Calculated properties

crystal  space group  system  theory  D(E) averaged from about 0.2 eV below to about 0.2 eV above EF [states/eV per atom]
cubic silver cadmium antimonide (AgCdSb)  F4̄3m, cubic  (110) surface plane, 6.9 Å thick film  PBEsol  0.414